First-principles data

At the Boltzmann equation in the hybrid HSE06 level, ZnAlPS (Pmn2_1, orthorhombic) (temperature: 300) shows a Tr(κ_ph)/3 at 300 K at the HSE06 level of 17.33 W m⁻¹ K⁻¹, a LTC in the most thermally resistive direction at 300 K from the phonon Boltzmann equation at the HSE06 level of 15.31 W m⁻¹ K⁻¹, a κ_ph anisotropy ratio (max/min, 300 K, HSE06-BTE) of 1.22, an average frequency-normalised phonon broadening at 300 K at the HSE06 level of 1.0 % and an off-diagonal fraction κ_OD/κ_L at 300 K from phonon Boltzmann transport at the HSE06 level of 0.50 %.
According to r2SCAN meta-GGA, Ac3N2 (R-3m, rhombohedral) has a volume of 26.3 Å3/atom.
At the r²SCAN+D4 level, GeS (Cmcm, orthorhombic) shows a calculated density of 3.59 g cm⁻³ and a formation energy ΔE_cp relative to the most competing phases of 27 meV atom⁻¹. Measurements on GeS (amorphous) find a density of 3.31 g/cm³ (freshly precipitated powder).
At the derived from AMSET without the carriers' screening of phonons (r²SCAN's bands fitted to HSE06's, with spin-orbit coupling), and from the phonons' Boltzmann equation (r²SCAN+rVV10) level, LiSrSb (Pnma) shows a maximum p-type thermoelectric figure of merit at 900 K (κ_L scaled from 300 K) of 0.472.
According to r²SCAN+rVV10, a CaZn2Te3(2 2 -1) slab (Cc, monoclinic) has a surface energy σ of 0.43 J/m².
At the r2SCAN meta-GGA level, Gd2Te3 (Pnma, orthorhombic) shows a volume of 31.4 Å3/atom.
According to r²SCAN+rVV10, double perovskite Ba2MgWO6 (Fm-3m) has an enthalpy of formation of -3.08 eV/atom.
At the HSE06 hybrid DFT level, AgIn2AsS2 (I-4m2, tetragonal) shows a magnetic moment of 0.00 μB per atom.